Li4Ba3Sb4 in Immm by r2SCAN+rVV10 => plasma frequency 0.69 eV, square root of the mean-square Fermi velocity 2.80 ×10⁵ m/s, ρ0λ product 315 ×10⁻¹⁶ Ω m², lowest plasma frequency ωp 0.16 eV, maximum Drude plasma frequency 1.00 eV, product of resistivity and electron mean free path along the most favourable axis 157 ×10⁻¹⁶ Ω m²
nitronium nitrate (N2O5) by r2SCAN+rVV10 => energy above the convex hull 32 meV per atom, E_coh per atom 3.58 eV per atom, ρ_calc 2.27 g/cc; vs expt.: density = 2 g/cm³ (hexagonal, 291 K)